Formula & Space group & Functional & Remark & Calculated E$_{g}$ [eV] \\
\hline
orthorhombic Pa$_{6}$MnCl$_{15}$ & Fmm2 & r2SCAN+U+rVV10 & - & 0.27 \\
tetragonal CuTi$_{2}$Sb$_{3}$ & P$\bar{4}$m2 & HSE06 & - & 0.00 \\
monoclinic Mn$_{3}$Ag$_{2}$S$_{6}$ & C2/m & HSE06 & - & 0.00 \\
TmCrTeO6 & P-31c & HSE06 & 4f levels left out & 4.47 \\
rhombohedral LaOF & R-3m & HSE06 & - & 5.85 \\
monoclinic Au$_{6}$Pd$_{2}$Nb & C2/m & r2SCAN & - & 0.00 \\
monoclinic K$_{2}$RbCs$_{3}$F$_{6}$ & C2/m & HSE06 & - & 7.59 \\
triclinic C$_{13}$H$_{18}$Cl$_{2}$FeN$_{4}$O & P1 & HSE06 & - & 3.07 \\
monoclinic YTmNa$_{2}$Te$_{4}$ & P2/m & HSE06 & 4f levels left out & 1.83 \\
cubic ZnNiCoSc & F$\bar{4}$3m & r2SCAN & - & 0.00 \\
trigonal TiMnBa$_{2}$Se$_{6}$ & P$\bar{3}$m1 & HSE06 & - & 0.10 \\
tetragonal OsK$_{4}$O$_{4}$ & I4/m & HSE06 & - & 2.31 \\